Within r²SCAN, the (010) face of monoclinic Ti2W (P21/m, No. 11) (11.2 Å thin film) is found to have a WF of 4.38 eV. A (001) thin film of Ti2Rh3 (~8 Å thick, outermost Rh replaced by Ni) was studied in HISS, where its WF equals 5.19 eV. The (0001) face of rhombohedral La2Pd6P (R-3m, No. 166) (22.6 Å thin film) was studied in r2SCAN+SOC, where its WF equals 4.14 eV. Within GGA-PBEsol, the (11-20) face of rhombohedral ordered In0.75Al0.25P (R-3m, No. 166) (5.7 Å thin film) is found to have a WF of 4.73 eV. Within DFT-LDA, an atomically thin sheet of rhombohedral MnNiSTe (R3m, No. 160) (thickness of 2 layers) (remark: doubtful) is found to have a WF of 4.89 eV. The (100) face of orthorhombic VWMoGe6 (Fmm2, No. 42) (9.3 Å thin film) was studied in WC, where its WF equals 4.39 eV. Within rev-vdW-DF2, the (11-20) face of hexagonal Hf4C2AsSe (P-6m2, No. 187) (8.5 Å thin film) is found to have a WF of 3.95 eV. Within GGA-PBEsol, a (100) thin film of BaCoNiP2 (~8 Å thick, outermost Ba replaced by Ca) is found to have a WF of 4.22 eV. The (010) surface of La3Pt3P2 (Cmcm) (11.0 Å film) was studied in r2SCAN+SOC, where its WF equals 3.40 eV. A (101) thin film of HfPt2 (thickness ≈ 13 Å, indexed as {301} in the underlying tetragonal cell) was studied in GGA-PBEsol, where its WF equals 4.91 eV. The (11-20) surface of AgCu3Al3 (R3m) (6.9 Å film) was studied in HSE, where its WF equals 4.14 eV. The (010) face of monoclinic BaIn4Sb2 (C2/m, No. 12) (5.1 Å thin film) was studied in GGA-PBEsol, where its WF equals 3.81 eV.